Calculated properties

[B3LYP-D4/C-PCM with 12 explicit outer waters] [Y(C4H3O6)(H2O)5]⁰(aq), square antiprismatic, singlet, ligand bound by 1 alcohol O and 2 carboxyl O, protonated at alcohol O; ligand, in any protonation state: L-tartrate: mean Y–O(alcohol) bond length = 2.286 Å, Y–O(ligand carboxyl) bond distance (mean) = 2.383 Å, mean bond length ⟨Y–Ow⟩ = 2.444 Å, number of solute–H···OH₂ hydrogen bonds to the outer waters = 9, number of hydrogen bonds accepted from outer-sphere water molecules = 9